formula & space group & case & functional & remark & surface energy per unit area [J m-2] \\
\hline
211 MAX phase Ti2AlC & - & (10-10) surface plane, film 13.3 angstroms in thickness & DFT (PBEsol) & doubtful: it includes the strain energy of another functional's geometry & 3.0 \\
strontium chloride (SrCl2) & Pnnm, no. 58 & (010) surface plane, film 16.6 angstroms in thickness & DFT (PBEsol) & - & 0.3 \\
rocksalt scandium nitride & - & (110) surface plane, film 7.9 angstroms in thickness & DFT (PBEsol) & - & 3.1 \\
W2Ag & P-3m1, no. 164 & (11-20) surface plane, film 11.6 angstroms in thickness & DFT (PBE) & - & 2.2 \\
Ag3Sn & Pmmn, no. 59 & (100) surface plane, film 4.8 angstroms in thickness & revPBE & doubtful: it includes the strain energy of another functional's geometry & 0.4 \\
HfTiN & Pmn21 & (100) surface, 4.7 Å film & PET-MAD-S 1.6 (machine-learned potential) & - & 2.6 \\
TiCu2 & Cmcm, no. 63 & (001) surface plane, film 10.9 angstroms in thickness & EAM (force field) & - & 1.6 \\
PbAl2HfO6 & P-3m1, no. 164 & (11-20) surface plane, film 7.0 angstroms in thickness & DFT (PBEsol) & doubtful: it includes the strain energy of another functional's geometry & 0.6 \\
TiMo2RuN2 & Imm2, no. 44 & (100) surface plane, film 4.2 angstroms in thickness & DFT (PBEsol) & - & 2.0 \\
fluorite-type lead fluoride & - & (111) surface plane, film 13.8 angstroms in thickness & DFT-LDA & doubtful: it includes the strain energy of another functional's geometry & 0.3 \\
RuAl2N3 & Pmmn, no. 59 & (010) surface plane, film 6.2 angstroms in thickness & DFT (PBE) & doubtful: it includes the strain energy of another functional's geometry & 1.1 \\
TaV & P2_1/m, no. 11 & (100) surface plane, film 5.5 angstroms in thickness & RPBE & doubtful: it includes the strain energy of another functional's geometry & 2.7 \\
hexagonal Rb3Sb & P63/mmc & (0001) surface, 5.6 Å film & PW91 & doubtful: it includes the strain energy of another functional's geometry & 0.2 \\
PbMgSSe & R3m, no. 160 & (11-20) surface plane, film 6.0 angstroms in thickness & optB88-vdW & doubtful: it includes the strain energy of another functional's geometry & 0.7 \\
MnP-type nickel monosilicide & Pnma, no. 62 & (001) surface plane, film 5.5 angstroms in thickness & DFT (PBEsol) & - & 2.1 \\
La4N3H3 & P2/m, no. 10 & (100) surface plane, film 6.0 angstroms in thickness & PET-OMAD-S (machine-learned potential) & - & 0.5 \\